DFT results

1. 4H-SiC (space group P63mc), B on C's site next to Cl on C's site, 4H polytype, charge +1, spin 1/2, on the hexagonal site of C and the quasi-cubic site of C, about Cs symmetry, nucleus: C with 4 Si at 1.88 to 1.89 Å, 4.36 Å from the atom with the most spin, mean of 2 alike: r2SCAN on HSE06 geometries (remark: in a test radical the isotropic part was over 25% off the all-electron value) carbon-13 contact hyperfine coupling 23.6 MHz, axial component b of the carbon-13 hyperfine tensor (A∥ = a + 2b) 1.34 MHz